Calculated properties

Crystal  System  Functional  Remark  Result
unsupported 8-cation-layer (011) slab cleaved from ferroelectric o-ZrO2 (Pca21)  c-axis polarization, 38 Å² cell, 2 H2O added to each surface, 1 H⁺ relocated from the positively poled to the negatively poled surface  r2SCAN+rVV10  not checked against measurements  layer-resolved ECoN, cation layer 1 from the positive (P+) polar surface 5.6; layer-resolved ECoN, cation layer 2 from the positive (P+) polar surface 6.8; layer-resolved ECoN, cation layer 3 from the positive (P+) polar surface 6.7; layer-resolved ECoN, cation layer 4 from the positive (P+) polar surface 6.7; layer-resolved ECoN, cation layer 5 from the positive (P+) polar surface 6.7; layer-resolved ECoN, cation layer 6 from the positive (P+) polar surface 6.7
T-phase (P42/nmc) HfO2 (110) film with 2 layers of metal ions and vacuum on both sides  indexing cell 3.6 Å × 3.6 Å × 5.2 Å, H2O uptake of 2 per 26 Å² per side  r2SCAN+rVV10  not checked against measurements  effective CN in cation plane 1, numbered from the surface inward and averaged over both faces 7.05